According to DFT-r2SCAN, F on O's site next to Ge on Al's site in alpha-Al2O3 (space group R-3c) (charge 0, atom: Al with 5 O at 1.80 to 1.99 Å and 1 F at 1.91 Å, 1.9 Å from the defect) has a Bader charge of Al (ground state) of 2.52 e and a change in the Bader charge of Al (from the perfect crystal) of 0.00 e. According to scalar-relativistic CCSD(T), an isolated Zr⁰–Bi⁰ atom pair (lowest electronic state found, relative to the separate atoms) (remark: not checked against measurements; lacks spin-orbit coupling, which matters here) has an interaction energy (1.1 Å apart) of 199.2 eV, an interaction energy (1.2 Å apart) of 134.7 eV, an interaction energy (1.3 Å apart) of 91.74 eV, an interaction energy (1.4 Å apart) of 62.61 eV, an interaction energy (1.5 Å apart) of 42.72 eV and an interaction energy (1.6 Å apart) of 29.13 eV.